| Compound | Space group | Theory | Remark | ΔE_mix vs. Cm Ga2NP and Cm Al2NP [meV per atom] |
|---|---|---|---|---|
| Al5Ga3N4P4 | P1, No. 1 | PBEsol+D3(BJ) | doubtful: it includes the strain energy of another functional's geometry | 36.33 |